compound  functional  shortest F-Rh distance (adsorbate F, surface Rh) [angstrom]  maximum Rh-F bond length within the adsorbate [angstrom]
RhF6 adsorbed on Rh(111)  rev-vdW-DF2  2.06  2.02